Computed values

Crystal  Space group  Case  Functional  WF [eV]
PtVMoSe6  Cm, monoclinic  sheet, layer count 1  r²SCAN+rVV10+SOC  5.6
CaLaPt4In2  P-6m2  (11-20) surface, 11.5 Å film  HSE06  3.7
Mg5Pd6Sn(001) surface  P2/m, monoclinic  6.6-Å-thick slab  HSE03  4.2
Y2ZnIn(110) surface  Fm-3m, cubic  7.7-Å-thick slab  PBEsol  3.7